DFT results

Nb6SnS8 (P-3), Cl substituting for S (4-fold site), 1 in 24 by GFN1-xTB (tight binding) → density of states within about 0.4 eV of the Fermi energy 0.817 states/eV per atom
trigonal PtScMg (P31m), Au_Pt (next to 6 Mg and 3 Sc), 1-in-18 replacement by DFT (PBEsol) → density of states within about 0.4 eV of the Fermi energy 0.772 states/eV per atom
monoclinic CrCuO₄ (C2/c) by HSE06 hybrid DFT → density of states within about 0.4 eV of the Fermi energy 0.192 states/eV per atom
CrB-type YSi (Cmcm), Pt_Y, 25% Pt doping by HSE06 hybrid DFT → density of states within about 0.4 eV of the Fermi energy 0.414 states/eV per atom
La2AgGa2 (C2/m), neutral La vacancy (11-fold site), 30-atom cell by DFT (PBEsol) → density of states within about 0.4 eV of the Fermi energy 0.838 states/eV per atom
orthorhombic Pt₃Ni₃Co₁₀ (Imm2) by DFT-LDA → density of states within about 0.4 eV of the Fermi energy 1.207 states/eV per atom, spin polarization near the Fermi level -57.34 %, largest local spin magnetic moment μ_spin 1.679 μB
Ti3Nb2Cr2 (C2/m) by DFT-LDA → density of states within about 0.4 eV of the Fermi energy 1.341 states/eV per atom
monoclinic Pt₃CoTi₄Si₄ (Pm) by DFT-LDA → density of states within about 0.4 eV of the Fermi energy 0.593 states/eV per atom
monoclinic NiNbHfSi₂ (C2/m), V_Hf×, supercell of 30 atoms by DFT (PBEsol) → density of states within about 0.4 eV of the Fermi energy 0.509 states/eV per atom
triclinic Cu₂Fe₄Zr₃Hf (P1) by DFT-LDA → density of states within about 0.4 eV of the Fermi energy 1.123 states/eV per atom
HfOsAs (P31m) by HSE12s → density of states within about 0.4 eV of the Fermi energy 0.371 states/eV per atom
trigonal Sn₃As₂Se₆ (P3̄), As_Sn× (8-fold site), supercell of 33 atoms by DFT (PBEsol) → density of states within about 0.4 eV of the Fermi energy 0.265 states/eV per atom
Cd3SnS2Te2 (Pmm2) by r2SCAN meta-GGA → density of states within about 0.4 eV of the Fermi energy 0.136 states/eV per atom
orthorhombic GaInCuTe₄ (P222) by DFT (PBEsol) → density of states within about 0.4 eV of the Fermi energy 0.527 states/eV per atom, excess enthalpy over a mechanical mixture of P4̄2m CuGa₂Te₄ and P4̄2m CuIn₂Te₄ 5.015 meV per atom
tetragonal GaPd₂Y₂ (P4/mbm), Pd_Ga×, supercell of 30 atoms by r2SCAN+D3(BJ)-ATM → density of states within about 0.4 eV of the Fermi energy 0.528 states/eV per atom
hexagonal Al₅Mo (P6₃22), Li_Al (site 2 of 3), 10% Li doping by DFT (PBEsol) → density of states within about 0.4 eV of the Fermi energy 0.515 states/eV per atom
BaTa4O6 (P4/mmm), K substituting for Ba, 1 in 4 by GAM → density of states within about 0.4 eV of the Fermi energy 0.204 states/eV per atom
orthorhombic AlNi₄Ge (Pmc2₁), Al_Ge×, supercell of 24 atoms by TM → density of states within about 0.4 eV of the Fermi energy 0.575 states/eV per atom
hexagonal W₅Nb₂C₇ (P6̄m2), B_C (site 2 of 4), 14.3% B doping by rVV10 → density of states within about 0.4 eV of the Fermi energy 0.426 states/eV per atom
B2 NiAl (Pm-3m), Zn substituting for Al, 6.25% Zn by DFT-LDA → density of states within about 0.4 eV of the Fermi energy 0.454 states/eV per atom
BaCaMgZn (F-43m), neutral Zn vacancy, 32-atom cell by PBEsol+D3(BJ) → density of states within about 0.4 eV of the Fermi energy 0.879 states/eV per atom
tetragonal OsLaGe₃ (I4mm), Sn_Ge (6-fold site), 3.7% Sn doping by HSE06 hybrid DFT → density of states within about 0.4 eV of the Fermi energy 0.292 states/eV per atom
tetragonal GaAlNi₂Mn₂Nb₂ (P4̄m2) by DFT (PBEsol) → density of states within about 0.4 eV of the Fermi energy 0.854 states/eV per atom, excess enthalpy over a mechanical mixture of F4̄3m NbMnNiAl and F4̄3m NbMnNiGa -0.098 meV per atom
trigonal In₃Pt₂ (P3̄m1) by DFT-LDA → density of states within about 0.4 eV of the Fermi energy 0.255 states/eV per atom
triclinic Ta₂Hf₅C₇ (P1̄), Bᵢ×, supercell of 28 atoms by r2SCAN meta-GGA → density of states within about 0.4 eV of the Fermi energy 0.216 states/eV per atom
hexagonal InHf₅ (P6̄2m), Zr_Hf (next to 10 Hf and 2 In), 1-in-30 replacement by HSE06 hybrid DFT → density of states within about 0.4 eV of the Fermi energy 0.529 states/eV per atom
orthorhombic CoNa₂Se₂ (Ibam) by DFT-LDA (remark: not the ground state) → density of states within about 0.4 eV of the Fermi energy 0.778 states/eV per atom, spin polarization near the Fermi level -31.55 %, largest local spin magnetic moment μ_spin 1.864 μB
tetragonal Mo₄W₅Ta (P4/mmm), V_W× (site 2 of 3), supercell of 40 atoms by r2SCAN meta-GGA → density of states within about 0.4 eV of the Fermi energy 0.522 states/eV per atom
tetragonal Al₈Cr₄Yb (I4/mmm), Co_Cr, 12.5% Co doping by DFT (PBEsol) (remark: doubtful) → density of states within about 0.4 eV of the Fermi energy 1.391 states/eV per atom, spin polarization near the Fermi level -5.76 %, total magnetic moment per cell 5.108 μB, largest local spin magnetic moment μ_spin 1.571 μB
beta-Ta₂N, Cl_N (site 2 of 2), 1-in-9 replacement by HSE06 hybrid DFT → density of states within about 0.4 eV of the Fermi energy 0.353 states/eV per atom
Ru2B3 (P63/mmc), Ta substituting for Ru, 1 in 16 by DFT-LDA → density of states within about 0.4 eV of the Fermi energy 0.241 states/eV per atom
orthorhombic Ce₂S₃ (Pnma) by DFT (PBEsol) → density of states within about 0.4 eV of the Fermi energy 2.770 states/eV per atom, spin polarization near the Fermi level 70.36 %, largest local spin magnetic moment μ_spin 0.772 μB